Computed values

- C₇H₇NO₂S₄ (space group P2₁/c, No. 14): r2SCAN+D3(BJ) computed energy band gap 1.50 eV
- Ca2ZnNSb (space group P21/m), -1% biaxial strain in the (100) plane: hybrid DFT (HSE06) volume 21.8 Å3/atom
- Al₃P₂Sb (space group Immm, No. 71): hybrid DFT (HSE06) near-Fermi-level density of states (DOS, window half-width ≈ 0.2 eV) 0.183 states/eV per atom
- Pt₃CrY₂Si₄ (space group P4̄m2, No. 115): DFT (r2SCAN) near-Fermi-level density of states (DOS, window half-width ≈ 0.2 eV) 0.348 states/eV per atom, spin polarization near the Fermi level -7.97 %, polycrystalline shear modulus in the Voigt-Reuss-Hill approximation 64.45 GPa, VRH Young's modulus 169.5 GPa, C11 228.0 GPa, C12 97.87 GPa
- Cu₇Ti₃ (space group C2/m, No. 12), on the lattice of Ti3Al7: DFT (r2SCAN) near-Fermi-level density of states (DOS, window half-width ≈ 0.2 eV) 0.798 states/eV per atom, spin polarization near the Fermi level 21.57 %, maximum atom-resolved spin moment 0.795 Bohr magnetons
- neptunium (space group Im3̄m, No. 229): LDA (VWN) (remark: doubtful: it includes the strain energy of another functional's geometry) relative energy E_rel (reference: Pnma structure) 455.5 meV per atom
- C₆H₂Al₂Cl₂O₄ (space group P1̄, No. 2): HSE06+D3 computed energy band gap 3.49 eV
- AlRu₅Ti₄ (space group P4/mmm, No. 123): PET-OMat-S (machine-learned potential) ΔE_f -0.76 eV/atom
- FeHf₃ (space group Cmcm, No. 63), +1% biaxial strain in the (001) plane: DFT-PBEsol volume 18.8 Å3/atom
- Ga₅C₃N (space group P6₃mc, No. 186), on the lattice of Al5C3N: hybrid DFT (HSE06) computed direct band gap 1.712 eV
- In₃AuRh₄ (space group P4/mmm, No. 123): PET-OMat-S (machine-learned potential) bulk modulus B_0 153 GPa
- BiHfMg₂O₆ (space group R3, No. 146), +2.4% biaxial strain in the (0001) plane: DFT-PBEsol near-Fermi-level density of states (DOS, window half-width ≈ 0.2 eV) 0.485 states/eV per atom, strain energy 11.70 meV per atom, mean biaxial stress (tension positive) 6.627 GPa
- tin dioxide (space group I4̄2d, No. 122): DFT-PBEsol bulk modulus B_0 12 GPa; vs experiment: SnO2 (P42/mnm): bulk modulus 212.3 GPa (adiabatic)
- Sb5GaP5As (space group Pmm2): DFT (r2SCAN) ΔE_f 0.28 eV/atom
- Sn₃Mg₃Se₄Te₂ (space group C2/m, No. 12): hybrid DFT (HSE06) near-Fermi-level density of states (DOS, window half-width ≈ 0.4 eV) 0.045 states/eV per atom
- Ag₃Mn (space group P4/mmm, No. 123), +1.2% shear strain between [110] and [001]: PBEsol+DMFT largest long-lived d-shell local moment in the paramagnetic state 3.850 Bohr magnetons, maximum short-time (τ = 0) d-shell moment 3.908 Bohr magnetons